[r²SCAN+D3(BJ)-ATM] Ga4NP2Sb (space group P3m1), (11-20) surface, 3.8 Å film: computed band-gap energy = 2.14 eV
[r²SCAN] At, freestanding sheet: thickness between the outermost atoms = 0.000 angstrom
[GGA-PBEsol] Ba5RhAu2 (space group No. 55), (010)-oriented surface, 13.4-Å-thick slab (remark: doubtful: the cells may differ in a second way, such as a distortion that only some of them made, so their differences needn't come from the stated change): surface formation energy = 0.28 J m-2
[MS0] Rh5Ge7 (space group No. 107), neutral germanium antisite on the rhodium site (5-fold site), 36 atoms per supercell: density of electronic states g(E) within roughly 0.4 eV on either side of the Fermi level = 0.350 states/eV per atom
[GGA-PBEsol] MnPt12In3 (space group P4/mmm), neutral In vacancy (site 1 of 2), 32-atom cell, from the pure elements: formation energy E_f = 2.93 eV
[r²SCAN] pyrite-type GeN2 (space group No. 205), beryllium substitutional on germanium, 1 out of 16: lattice parameter a = 4.668 angstrom, average nearest-neighbor distance at the 6-coordinate dopant site = 1.980 angstrom, ΔV_atom/V_atom = -0.674 %
[HSE] PbCdSn2S4 (space group No. 6) (remark: doubtful: it includes the strain energy of another functional's geometry): E_f = -0.46 eV/atom
[r²SCAN] MoMn2Al (space group No. 225), (110)-oriented surface, 8.2-Å-thick slab (remark: doubtful): computed band-gap energy = 0.00 eV
[HSE] MnCo2Al3 (space group No. 123): computed band-gap energy = 0.00 eV
[r²SCAN] TiNb3NiCu3 (space group No. 25): computed band-gap energy = 0.00 eV
[r²SCAN] TaMoRu2Ni2Si6 (space group Cm): E_f = -0.29 eV/atom
[r²SCAN+rVV10] Ni3In (space group P63/mmc), Pd substituting for Ni, 1 in 18: density of electronic states g(E) within roughly 0.4 eV on either side of the Fermi level = 0.821 states/eV per atom, spin polarisation in the vicinity of the Fermi level = -43.42 %, maximum site-projected spin moment = 0.374 Bohr magnetons
[r²SCAN] Mg2SnSiAs4 (space group No. 82), gallium substitutional on magnesium (site 2 of 2), 1 out of 10: lattice parameter a = 5.944 angstrom, c-axis lattice parameter = 11.53 angstrom, average nearest-neighbor distance at the 4-coordinate dopant site = 2.531 angstrom, ΔV_atom/V_atom = -0.081 %
[r²SCAN] Zr2Si (space group No. 140): density of electronic states g(E) within roughly 0.4 eV on either side of the Fermi level = 0.523 states/eV per atom
[HSE] MgRh2Bi4 (space group No. 166), (10-11)-oriented surface, 7.7-Å-thick slab: density of electronic states g(E) within roughly 0.2 eV on either side of the Fermi level = 0.476 states/eV per atom
[r²SCAN+D3(BJ)] ordered HfS1.4Se0.6 (space group No. 8), freestanding sheet, 2-layer slab (remark: doubtful): effective mass of electrons = 0.45 m_0
[r²SCAN] Hf6Re2WPt3 (space group Cmmm): E_f = -0.74 eV/atom
[optB86b-vdW] Zr2PbO2 (space group No. 139), hafnium substitutional on zirconium, with 25% hafnium: density of electronic states g(E) within roughly 0.4 eV on either side of the Fermi level = 0.451 states/eV per atom
[GGA-PBEsol] BaPt4B4 (space group No. 87): density of electronic states g(E) within roughly 0.4 eV on either side of the Fermi level = 0.230 states/eV per atom
[r²SCAN+rVV10] La2CrO6 (space group No. 15), (001)-oriented surface, 16.0-Å-thick slab: ionization potential (IP) = 5.18 eV
[r²SCAN+rVV10] Ba2VS4 (space group I4/mmm), Nb substituting for V, 1 in 5: total spin magnetic moment of the cell = 4.934 Bohr magnetons, maximum site-projected spin moment = 1.228 Bohr magnetons
[r²SCAN] Ca2Zn3In (space group No. 8), mercury substitutional on indium, 1 out of 4: density of electronic states g(E) within roughly 0.4 eV on either side of the Fermi level = 0.460 states/eV per atom
[HSE] C40 TaGe2 (space group No. 181): K0 = 169 GPa
[HSE] MgPd5Ag4 (space group No. 123), (101)-oriented surface, 12.3-Å-thick slab: computed band-gap energy = 0.00 eV